First-principles data

## wurtzite-phase ZnO(0001) hydroxylated to a coverage of 5.6 bridge-bonded OH per nm², reaction BuSH → SBu* + H* (by S-H scission; BuSH = butanethiol), 1.08 nm² cell
ωB97M-V//r2SCAN+rVV10 results
remark: not checked against measurements; other bonds change too; the polar slab has an unscreened field
reaction energy from the separated reactants to the adsorbed products: -1.94 eV

## gaseous GeH2(py), name: dihydrido(pyridine)germanium
ωB97X-D3(BJ) results
Hirshfeld charge of the germanium atom: -0.05 e
net Hirshfeld charge on each monatomic H ligand of the central Ge: -0.13 e
Hirshfeld charge on the pyridine ligand: 0.30 e

## bare Mo(110) following chlorine adsorption, 14.3 × 10¹⁴ cm⁻² Cl added, removal of one surface atom as MoCl4(g), 0.84 nm² cell
RPBE//r2SCAN+rVV10 results
remark: not checked against measurements; a rebuilt layer, which a real surface needn't reach; an upper bound
energy cost of removal at the easiest site found, with any ligands abstracted from the surface: -1.77 eV

## low-density a-InGaZnO$_4$ model with ρ = 5.53 g·cm⁻³, Zn atom (bonded to 5 O at 1.93 to 2.27 Å), defect-free, quenched sample 8
r2SCAN with semicore states results
remark: such values missed their lab check; a learned potential made the glass
C_Q(⁶⁷Zn): -15.5 MHz

## Se_i (within the layer) in free-standing single-layer InSe
dielectric-dependent range-separated hybrid r2SCAN results
remark: such values missed their lab check
(0/+) thermodynamic transition level above the valence band edge: 0.43 eV
(0/+) thermodynamic transition level below the conduction band edge: 2.75 eV
vacuum-aligned ε(+1/0): -6.52 eV

## freestanding HfO$_2$ membrane with (101) faces and 5 cation layers, derived from the monoclinic P21/c polymorph, bare
HSE06 on r2SCAN+rVV10 geometries results
remark: not checked against measurements; the k-mesh can miss a band edge
χ (from bulk CBM, face with higher E$_{vac}$): 2.47 eV
electron affinity measured from the bulk E$_C$ to the lower of the two surface vacuum levels: 1.71 eV

## gas-phase reaction Ag(nacnac) → Ag + nacnac, nacnac: N,N'-dimethyl-2,4-pentanediiminato
a collision-limit estimate on ωB97M(2)//PBE0-D3(BJ) results
remark: not checked against measurements
upper limit of log10 k∞ (k∞ in s⁻¹) at 200 °C: -7.3
upper limit of log10 k∞ (k∞ in s⁻¹) at 300 °C: -2.9
upper limit of log10 k∞ (k∞ in s⁻¹) at 400 °C: 0.1

## CuCl2(001), reaction Cu(DME)* + 2 Cl* → Cu vacancy + CuCl2(DME)(g) (DME = 1,2-dimethoxyethane) at a top Cu atom (originally bonded to 4 Cl), 1.67 nm² cell
HSE06-D3(BJ)//r2SCAN+rVV10 results
remark: not checked against measurements; a lower magnetic state may exist; a state may be metastable; its electronic state is in doubt
E$_{des}$(etch product): 2.30 eV

## RP-structured Ca$_4$Ti$_3$O$_{10}$, stress-free, space group P21/c
r2SCAN+rVV10 results
remark: not checked against measurements; the Ruddlesden-Popper cell can't hold tilts that may lower it
ECN of Ti: 6
maximum titanium offset with respect to its site in the ideal structure: 0.10 Å
maximum oxygen offset with respect to its site in the ideal structure: 0.43 Å

## amorphous In-Ga-Zn-O (In:Ga:Zn = 1:1:2), In atom (neighbours O at 2.06, 2.10, 2.12, 2.27, 2.32 and 2.58 Å; nearest metal Zn at 2.97 Å; 3.65 Å from the defect) at interstitial H (charge 0; as H on metal; nearest metals Zn at 1.8 Å, Zn at 1.8 Å, Ga at 2.5 Å, Zn at 2.9 Å and Zn at 3.0 Å)
HSE06 on r2SCAN geometries results
remark: a learned potential made the glass; the structure isn't a minimum in HSE06; this form is never the stable one in HSE06
site-projected s spin magnetisation (PAW sphere): -0.001 electrons
l = 1 projected spin population in the atom's PAW augmentation sphere: -0.001 electrons
d spin density integrated over the atom's PAW sphere: 0.000 electrons

## amorphous In-Ga-Zn-O (In:Ga:Zn = 3:2:1), O atom (bonded to 1 In, 1 Ga and 1 Zn; 3.21 Å from the defect) at an O vacancy holding one H (charge -1; as H on metal; the missing O was bonded to 2 In and 1 Zn; nearest metals In at 2.0 Å, Zn at 2.3 Å, In at 2.5 Å, Ga at 2.8 Å and Ga at 3.4 Å)
LAK on r2SCAN geometries results
remark: such values missed their lab check; a learned potential made the glass; it may ionize in a larger cell; metals trap two of the electrons, and in HSE06 such forms are almost never as stable as charge +1
¹⁷O quadrupole coupling constant (C_Q): -5.01 MHz

## HCl adsorbed on α-quartz SiO2(0001) with 9.7 geminal silanols per nm², coverage 0.70 per nm², intact
r2SCAN+rVV10 results
substrate deformation energy E$_{def}$,sub: 0.26 eV
adsorbate distortion energy: 0.05 eV
interaction energy between the distorted adsorbate and distorted surface: -0.62 eV
ΔE$_c$,nl on adsorption (nonlocal dispersion term): -0.09 eV
ΔZPE of adsorption: 0.06 eV
highest harmonic vibrational frequency of the adsorbate: 2223 cm^-1

## individual copper adatom on a two-monolayer pseudomorphic silver film on W(110)
r2SCAN+rVV10 results
remark: a lower site may have been missed; the added element's arrangement is assumed
ΔE$_{ex}$ (exchange with a surface atom): -0.353 eV

## hydrogenated a-SiCN containing 21 atom % H (Si$_{46}$N$_{32}$C$_{26}$H$_{28}$ supercell), reaction Si-C + NH3 → Si-NH2 + H-C of one molecule with one Si-C bond, at one 1.92 Å bond picked for a low transition state, with the attacked Si bonded to 1 H, 1 N and 2 C, and the leaving C to 1 H and 3 Si at angles of 97°, 112° and 133° to the bond
r2SCAN on r2SCAN+rVV10 geometries results
remark: not checked against measurements; the glass is a bond-switching model; this glass's gap and easiest reactions may be those of defects
energy of the pre-reaction complex relative to the gas-phase molecule and the bare glass: -0.19 eV

## zincblende SiGe, interstitial W atom (W$_{i}$), an ordered alloy, in its lowest form at each charge
HSE06 results
remark: not checked against measurements
shift of the defect formation energy on -1.5% hydrostatic volume change, q = +1, Fermi level pinned at the valence band maximum: 56 meV
shift of the defect formation energy on +1.5% hydrostatic volume change, q = +1, Fermi level pinned at the valence band maximum: -51 meV
formation energy relative to the unstrained crystal at -2% biaxial strain in the (001) plane, most stable orientation, defect charge +1, Fermi energy at the valence band edge: 197 meV
formation energy relative to the unstrained crystal at +2% biaxial strain in the (001) plane, most stable orientation, defect charge +1, Fermi energy at the valence band edge: 87 meV
ΔE$_{form}$ (-1% strain, uniaxial stress ∥ [110], q = +1, E$_F$ at VBM, most stable orientation): 90 meV
ΔE$_{form}$ (+1% strain, uniaxial stress ∥ [110], q = +1, E$_F$ at VBM, most stable orientation): 15 meV

## H-terminated Si(100)-(2×1), one H per surface dimer atom, reaction Si-H* + Hf(MeCp)2Me(OMe) → Si-Hf(MeCp)2(OMe)* + CH4 (Hf(MeCp)2Me(OMe) = methoxo(methyl)bis(methylcyclopentadienyl)hafnium), 1.18 nm² cell
HSE06-D3(BJ)//r2SCAN+rVV10 results
remark: not checked against measurements; the gaseous product is hardly bound there
reaction energy from the separated reactants to the adsorbed products: -0.91 eV